* NaMgAsO4 in No. 82: MACE-MPA-0 (machine-learned potential) V/N 16.0 Å3/atom
* YAg2In in Fm-3m: r2SCAN+SOC density of electronic states g(E) within roughly 0.2 eV on either side of the Fermi level 0.323 states/eV per atom, average band velocity magnitude at EF 7.584 10⁵ m/s